W at the Hf position (WHf) in ordered Hf0.5Zr0.5O2 (Pc, no. 7) (polar orthorhombic phase, Hf and Zr in alternate (001) planes, charge 0, spin 1, about C1 symmetry, nucleus: O with 1 W at 2.08 Å, 2 Zr at 2.14 to 2.26 Å and 1 Hf at 2.26 Å, 2.08 Å from the atom with the most spin) was studied in r²SCAN on HSE06 geometries (remark: in a test radical the isotropic part was over 25% off the all-electron value), where its isotropic hyperfine parameter a for ¹⁷O equals -2.41 MHz and its ¹⁷O dipolar hyperfine coupling T (A∥ = a_iso + 2T) equals 2.33 MHz.
Within PBEsol on HSE06 geometries, Pd at the Al position (PdAl) in α-alumina (R-3c, no. 167) (charge -2, spin 1/2, about C1 symmetry, nucleus: O with 3 Al at 1.80 to 1.92 Å and 1 Pd at 2.30 Å, 2.3 Å from the atom with the most spin) is found to have an isotropic hyperfine parameter a for ¹⁷O of -51.1 MHz, a ¹⁷O dipolar hyperfine coupling T (A∥ = a_iso + 2T) of -12.4 MHz and a local spin population from Voronoi analysis of 0.079 electrons.
A Ba–Ta defect pair (BaHf–TaHf) in monoclinic hafnium oxide (P21/c, no. 14) (charge -2, spin 1/2, about C1 symmetry, nucleus: O with 1 Hf at 1.99 Å, 1 Ta at 1.99 Å and 1 Ba at 2.55 Å, 1.99 Å from the atom with the most spin) was studied in DFT-HSE06, where its isotropic hyperfine parameter a for ¹⁷O equals 5.45 MHz, its ¹⁷O dipolar hyperfine coupling T (A∥ = a_iso + 2T) equals -3.93 MHz, its oxygen-17 quadrupole coupling constant (QCC) equals -2.26 MHz, its asymmetry parameter η equals 0.87, its local spin population from Voronoi analysis equals 0.041 electrons and its s contribution to the site's PAW-sphere spin magnetisation equals -0.001 electrons.
A La–Ti defect pair (LaZr–TiZr) in m-zirconia (charge 0, spin 1/2, about C1 symmetry, nucleus: O with 3 Zr at 2.06 to 2.14 Å, 2.68 Å from the atom with the most spin) was studied in DD-PBE0 on HSE06 geometries (remark: a lower, rearranged state exists), where its isotropic hyperfine parameter a for ¹⁷O equals -5.51 MHz, its ¹⁷O dipolar hyperfine coupling T (A∥ = a_iso + 2T) equals -4.77 MHz and its local spin population from Voronoi analysis equals 0.026 electrons.
A Ca–Ge defect pair (CaY–GeY) in cubic yttrium oxide (Ia-3, no. 206) (charge +2, spin 1, on the Y site with 6 O at a mean 2.28 Å and the Y site with 6 O at a mean 2.28 Å, about C1 symmetry, nucleus: O with 4 Y at 2.20 to 2.36 Å, 2.76 Å from the atom with the most spin) was studied in DFT-HSE06, where its isotropic hyperfine parameter a for ¹⁷O equals -6.69 MHz, its ¹⁷O dipolar hyperfine coupling T (A∥ = a_iso + 2T) equals -5.64 MHz, its oxygen-17 quadrupole coupling constant (QCC) equals 0.95 MHz, its asymmetry parameter η equals 0.74, its local spin population from Voronoi analysis equals 0.064 electrons and its s contribution to the site's PAW-sphere spin magnetisation equals 0.002 electrons.
A Ga–vacancy defect pair (GaMg–VMg) in B1 magnesium oxide (charge +2, spin 3/2, about C2v symmetry, nucleus: O with 6 Mg at 2.07 to 2.16 Å, 2.93 Å from the atom with the most spin, mean of 4 alike) was studied in r²SCAN on HSE06 geometries (remark: in a test radical the isotropic part was over 25% off the all-electron value), where its isotropic hyperfine parameter a for ¹⁷O equals -1.54 MHz and its ¹⁷O dipolar hyperfine coupling T (A∥ = a_iso + 2T) equals -2.34 MHz.
Pb at the Ga position (PbGa) in beta-gallium oxide (charge 0, spin 1/2, on the Ga site with 6 O at a mean 2.00 Å, about Cs symmetry, nucleus: O with 3 Ga at 1.86 to 2.07 Å and 1 Pb at 2.34 Å, 2.34 Å from the atom with the most spin, mean of 2 alike) was studied in r²SCAN on HSE06 geometries (remark: this charge is never the stable one; in a test radical the isotropic part was over 25% off the all-electron value), where its isotropic hyperfine parameter a for ¹⁷O equals -53.3 MHz and its ¹⁷O dipolar hyperfine coupling T (A∥ = a_iso + 2T) equals -11.2 MHz.